| Crystal | Space group | System | Functional | Remark | Result |
|---|---|---|---|---|---|
| titanium ruthenium aluminum carbide Ti₆RuAlC₄ | P6̄m2, No. 187 | neutral carbon vacancy (V(C)) (site 2 of 2), 48-atom cell | r2SCAN+rVV10 | - | average DOS within approximately ±0.4 eV of the Fermi level 0.402 states/eV per atom |
| RuCo₅ intermetallic | P3̄m1, No. 164 | iridium-for-cobalt substitution (Ir(Co)) (site 4 of 5), 3.33% Ir | DFT-r2SCAN | - | unit-cell parameter a 2.555 Å; lattice constant c 24.28 Å; mean dopant-site bond length (CN = 12) 2.545 Å; change in average atomic volume 0.864 % |
| Zn₃S₂Te | Imm2, No. 44 | - | SevenNet-0 (machine-learned potential) | - | formation energy per atom -0.66 eV per atom |
| AlSiCN(112̄0) surface | P3m1, No. 156 | 9.3 Å film | DFT-r2SCAN | - | surface energy γ 2.65 J/m2 |
| Ti2Au | I4/mmm | (001) surface, 11.1 Å film | DFT-HSE06 | - | average DOS within approximately ±0.2 eV of the Fermi level 1.143 states/eV per atom |
| Pt₆Ag₅ intermetallic | C2/m, No. 12 | (1 0 0)-oriented surface, 7.4 Å film | PET-OMAD-S (machine-learned potential) | - | surface energy γ 1.75 J/m2 |
| Zr2Sn3S10 | P-3m1 | neutral Sn vacancy (site 1 of 2), 45-atom cell | DD-RSH-CAM | - | calculated largest Eg near the Fermi energy 0.861 eV; calculated HOMO-LUMO gap 0.861 eV |
| ordered W₀.₄Mo₀.₆N | P6̄m2, No. 187 | - | DFT-HSE06 | - | average DOS within approximately ±0.4 eV of the Fermi level 0.464 states/eV per atom |
| zirconium molybdenum germanide Zr₂MoGe₂ | P4/mbm, No. 127 | - | DFT-r2SCAN | - | formation energy per atom -0.75 eV per atom |
| lithium barium arsenide Li₂BaAs₂ | I4/mmm, No. 139 | (1 0 0)-oriented surface, 6.7 Å film | DFT-PBEsol | - | electron affinity (EA) 2.68 eV |
| barium palladium phosphide BaPdP | P6̄m2, No. 187 | (112̄0)-oriented surface, 4.2 Å film | optB88-vdW | doubtful | average DOS within approximately ±0.2 eV of the Fermi level 1.014 states/eV per atom |
| vanadium(II) oxide (VO) | P4/nmm, No. 129 | - | mBEEF | - | average DOS within approximately ±0.2 eV of the Fermi level 0.648 states/eV per atom; mean magnitude of the group velocity on the Fermi surface 3.849 10⁵ m/s |
| aluminum zirconium tantalum oxide AlZrTaO₆ | P4₂nm, No. 102 | (1 0 0)-oriented surface, 7.0 Å film | DFT-HSE06 | - | VBM depth below vacuum 8.65 eV |
| strontium gallium silicide Sr₄GaSi₃ | Pmm2, No. 25 | arsenic-for-silicon substitution (As(Si)) (site 1 of 3), 1 in 12 | SG4 | - | average DOS within approximately ±0.4 eV of the Fermi level 0.471 states/eV per atom |
| tantalum vanadium carbide TaV₅C₄ | C2/m, No. 12 | (1 0 0)-oriented surface, 6.1 Å film | DFT-r2SCAN | - | average DOS within approximately ±0.2 eV of the Fermi level 0.993 states/eV per atom |
| lithium thallium chloride Li₂TlCl₃ | Immm, No. 71 | (0 1 0)-oriented surface, 5.1 Å film | HISS | - | electron affinity (EA) 2.17 eV |
| calcium magnesium tantalum nitride CaMgTaN₃ | P2₁/m, No. 11 | (0 0 1)-oriented surface, 7.7 Å film | DFT-HSE06 | - | calculated VBM–CBM gap 2.56 eV |
| Cd₄Zn₃S₅Te₂ | R3m, No. 160 | neutral sulfur vacancy (V(S)) (site 3 of 5), 42-atom cell | SOGGA | - | calculated HOMO-LUMO gap 0.000 eV |
| UCdO4 | Cmmm | neutral O vacancy (3-fold site), 24-atom cell, from the pure elements | DFT-PBEsol | - | formation energy E_f 4.24 eV |
| samarium rhodium oxide SmRhO₃ | Pnma, No. 62 | - | DFT-r2SCAN | - | net magnetic moment μ 1.00 Bohr magnetons per atom |
| rubidium potassium copper arsenide Rb₃K₂CuAs₂ | R3̄m, No. 166 | - | GAM | - | second-order elastic constant C44 4.07 GPa; maximum zone-centre vibrational frequency of the computational cell 207.1 cm-1; Hill-averaged Poisson ratio 0.299; polycrystalline P-wave velocity 2.652 km s⁻¹; polycrystalline shear wave velocity 1.419 km s⁻¹; Debye temperature from elastic constants 142.7 K |
| HgZnTe2 | P1 | Bi substituting for Zn (site 1 of 3), 1 in 6 | DFT-PBEsol | doubtful | energy of substitution 1.65 eV |
| titanium bismuth nitride Ti₆Bi₂N | P3̄m1, No. 164 | - | vdW-DF2 | - | average DOS within approximately ±0.2 eV of the Fermi level 1.130 states/eV per atom |
| Al3Ga2N3As2 | C2 | - | DFT-HSE06 | - | calculated VBM–CBM gap 1.96 eV |